First-principles data

Ba$_2$CuO$_3$ (space group No. 71) was studied in r2SCAN+rVV10, where its largest local moment equals 0.41 Bohr magnetons, its net magnetization equals 0.00 T and its energy of the lowest non-ferromagnetic order relative to the ferromagnetic state equals -51 meV per magnetic atom.

Within revTPSS, TiMn (space group No. 221) is found to have a largest local moment of 1.03 Bohr magnetons, a net magnetization of 0.32 T, an absolute value of the spin polarization at E$_F$ of 72 % and an energy of the lowest non-ferromagnetic order relative to the ferromagnetic state of 22 meV per magnetic atom.

Y$_3$CoO$_6$ (space group No. 36) was studied in r2SCAN+U, where its largest local moment equals 2.79 Bohr magnetons, its net magnetization equals 0.35 T and its energy of the lowest non-ferromagnetic order relative to the ferromagnetic state equals 1 meV per magnetic atom.

Nb2MoO6 (space group P2/c) was studied in r2SCAN+U (remark: the magnetic order is undecided), where its largest local moment equals 1.80 Bohr magnetons, its net magnetization equals 0.00 T and its energy of the lowest non-ferromagnetic order relative to the ferromagnetic state equals -1 meV per magnetic atom.

Sc$_3$ReB$_7$ (space group No. 63) was studied in r²SCAN (remark: the magnetic order is undecided), where its largest local moment equals 0.31 Bohr magnetons, its net magnetization equals 0.05 T, its absolute value of the spin polarization at E$_F$ equals 34 % and its energy of the lowest non-ferromagnetic order relative to the ferromagnetic state equals 2 meV per magnetic atom.

Sr$_2$MnTeO$_6$ (space group No. 14) was studied in r²SCAN, where its largest local moment equals 4.10 Bohr magnetons, its net magnetization equals 0.00 T and its energy of the lowest non-ferromagnetic order relative to the ferromagnetic state equals -50 meV per magnetic atom.

Nd$_2$Mn$_3$FeSi$_4$ (space group No. 115) was studied in r²SCAN (remark: 4f moments left out), where its largest local moment equals 3.49 Bohr magnetons, its net magnetization equals 0.20 T, its absolute value of the spin polarization at E$_F$ equals 8 % and its energy of the lowest non-ferromagnetic order relative to the ferromagnetic state equals -78 meV per magnetic atom.

Within r²SCAN, Ni$_5$Cu$_6$ (space group No. 12) (remark: the magnetic order is undecided) is found to have a largest local moment of 0.48 Bohr magnetons, a net magnetization of 0.18 T, an absolute value of the spin polarization at E$_F$ of 58 % and an energy of the lowest non-ferromagnetic order relative to the ferromagnetic state of 1 meV per magnetic atom.

Within r²SCAN, CsGdZnO$_3$ (space group No. 63) is found to have a largest local moment of 6.86 Bohr magnetons, a net magnetization of 0.00 T and an energy of the lowest non-ferromagnetic order relative to the ferromagnetic state of -3 meV per magnetic atom.

layered perovskite Sr$_2$VO$_4$ was studied in r2SCAN+U, where its largest local moment equals 0.77 Bohr magnetons and its net magnetization equals 0.00 T.

Within r2SCAN+U, LiNiCoF$_6$ (space group No. 102) is found to have a largest local moment of 3.13 Bohr magnetons, a net magnetization of 0.00 T and an energy of the lowest non-ferromagnetic order relative to the ferromagnetic state of -36 meV per magnetic atom.

HfFe$_6$Ga$_6$ (space group No. 71) was studied in r²SCAN, where its largest local moment equals 2.53 Bohr magnetons, its net magnetization equals 0.90 T, its absolute value of the spin polarization at E$_F$ equals 42 % and its energy of the lowest non-ferromagnetic order relative to the ferromagnetic state equals 28 meV per magnetic atom.